* Sc4AgAl3 (Pmmm, No. 47), neutral point defect V_Sc (next to 2 Ag and 6 Al), relative to the pure elements, supercell of 32 atoms: DFT (PBEsol) ΔE_f 1.50 eV